Calculations on He_i at the 90° Si-core Shockley partial in the basal plane of carborundum [P63mc] (4H polytype, Burgers vector 1/3⟨1-100⟩, line along ⟨11-20⟩, glide plane (0001), core structure: glide set, with the single-period reconstruction, one defect per 12.3 Å of line) with HSE06 on r2SCAN geometries (remark: the same calculation in r2SCAN missed its lab check in Si; the clean core has a lower form, which was corrected for) yield a dislocation binding energy of the defect with charge 0, positive if attractive of 0.59 eV.